{"compound": "Fm-3m LiI(100) on P-3m1 CaMg2As2(10-11)", "method": "r2SCAN+rVV10", "work of separation [J/m²]": 0.482, "shortest distance across [Å]": 2.58, "interface dipole [eV]": -0.233}
{"compound": "NbPd3(001) on a NaCl(100) substrate", "method": "r2SCAN+rVV10", "remark": "this method failed a lab check: work of separation", "work of separation [J/m²]": 1.19}
{"compound": "CdF2(110) on a ZrS3(001) substrate", "method": "r2SCAN+rVV10", "work of separation [J/m²]": 0.496, "shortest distance across [Å]": 2.82, "interface dipole [eV]": 0.685}
{"compound": "MgO(100) on a PbS(100) substrate", "method": "r2SCAN+rVV10", "work of separation [J/m²]": 0.512, "shortest distance across [Å]": 2.98, "interface dipole [eV]": 0.104}
{"compound": "LaOCl(001) on a MgO(100) substrate", "method": "r2SCAN+rVV10", "work of separation [J/m²]": 0.327, "shortest distance across [Å]": 2.83, "interface dipole [eV]": -0.222}
{"compound": "NbPd3(112) on a Cu3Al(001) substrate", "method": "r2SCAN+rVV10", "work of separation [J/m²]": 3.64, "shortest distance across [Å]": 2.43, "contact potential [eV]": 0.290}
{"compound": "CaO(100) on a TiO2(112) (I41/amd) substrate", "method": "r2SCAN+rVV10", "work of separation [J/m²]": 0.387, "shortest distance across [Å]": 2.54, "interface dipole [eV]": -0.891}
{"compound": "HgF2(110) on a Ca3WO6(010) substrate", "method": "r2SCAN+rVV10", "work of separation [J/m²]": 1.77, "shortest distance across [Å]": 2.00, "interface dipole [eV]": -0.408}
{"compound": "P63/mmc Ta2GaC(0001) on Pmc21 AlGaN2(100) [wurtzite (11-20)]", "method": "r2SCAN+rVV10", "remark": "this method failed a lab check: work of separation", "work of separation [J/m²]": 3.20}
{"compound": "Ni(001)/Ca-terminated CaSnO3(010) interface", "method": "r2SCAN+rVV10", "remark": "this method failed a lab check: a work of adhesion's change between two substrates", "work of separation [J/m²]": 1.37, "work of adhesion (at most twice the metal's surface energy) [J/m²]": 1.37, "contact angle [degrees]": 122}
{"compound": "LaLuO3(001) on a ScAlN2(010) [wurtzite (10-10)] substrate", "method": "r2SCAN+rVV10", "work of separation [J/m²]": 1.99, "shortest distance across [Å]": 2.08, "interface dipole [eV]": -0.158}
{"compound": "Ag(100) on a VN(100) substrate, fit 2", "method": "r2SCAN+rVV10", "work of separation [J/m²]": 1.28, "shortest distance across [Å]": 2.46, "contact potential [eV]": 0.581}
{"compound": "Ac(111) on a LiCl(100) substrate, fit 2", "method": "r2SCAN+rVV10", "remark": "this method failed a lab check: work of separation", "work of separation [J/m²]": 0.374}
{"compound": "BeO(11-20) on a Si2N2O(010) substrate", "method": "r2SCAN+rVV10", "work of separation [J/m²]": 2.67, "shortest distance across [Å]": 1.65, "interface dipole [eV]": -1.14}
{"compound": "ScSb(100) on a NaBr(100) substrate, fit 2", "method": "r2SCAN+rVV10", "remark": "this method failed a lab check: work of separation", "work of separation [J/m²]": 0.253}
{"compound": "P-6m2 WN(10-10) on Fm-3m BaS(100)", "method": "r2SCAN+rVV10", "remark": "this method failed a lab check: work of separation", "work of separation [J/m²]": 0.806}